Task: estimate the transition-state theory on optB88-vdW//r2SCAN+rVV10 result for the reaction N-H* + HfCl4 → N-HfCl3* + HCl at a full inhibitor layer of benzotriazole (bound by benzotriazole + NH2* → C6H4N3* + NH3; 3.4 per nm²), less one molecule per cell, on non-crystalline Si3N4 with 4.3 surface NH2 and 4.3 surface NH per square nanometer (1.16 nm² cell, gas at 10 Pa) (remark: not checked against measurements; from a constrained structure, not a true saddle; its edge-sharing tetrahedra may be unusually reactive; one patch of a glass that a learned potential made; the slab has a lower form; with estimated vibrations).
Answer: log k (base 10, k in s⁻¹) for the surface reaction from the adsorbed state at 250 °C 1.6

Q: What does r²SCAN give for an In atom (with a share of the trapped electrons; neighbours O at 2.19, 2.20 and 2.22 Å; nearest metal In at 2.98 Å; 2.71 Å from the defect) at interstitial H (charge -1; as a hydroxyl; nearest metals Zn at 2.5 Å, Ga at 2.6 Å, In at 2.7 Å, Zn at 2.8 Å and Ga at 3.0 Å) in amorphous InGaZnO4 of low density (5.53 g/cm³) (remark: a learned potential made the glass; the structure isn't a minimum in HSE06; metals trap two of the electrons, and in HSE06 such forms are almost never as stable as charge +1; includes a lasting rearrangement of the glass)?
A: The excess s-electron population in the atomic sphere over that of the same atom in the absence of the defect is 0.21.

Task: estimate the B2GP-PLYP-D3(BJ)//ωB97X-D3(BJ) result for the reaction SiHFClBr(g) → SiHFBr(g) + Cl(g) (remark: not checked against measurements).
Answer: bond cleavage energy at 0 K 4.74 eV

Task: estimate the rev-vdW-DF2 result for cyclo[C(CCH3)CHCH(O)CHCH]* on Ru(10-11) (remark: this method missed its lab check).
Answer: formation energy taking CH4(g), H2O(g) and H2(g) as reference states 5.27 eV